r²SCAN predicts that orthorhombic CoSr2B10 (space group Pbam, orthorhombic) has a strontium electric field gradient (Vzz) of 3.40 ×10²¹ V/m², an EFG asymmetry parameter η at the Sr site of 0.57, a magnitude of CQ(Sr) of 25.1 MHz, a Sr NQR frequency ν_NQR (highest line) of 4.07 MHz, a cobalt electric field gradient (Vzz) of -10.9 ×10²¹ V/m² and an EFG asymmetry parameter η at the Co site of 0.24.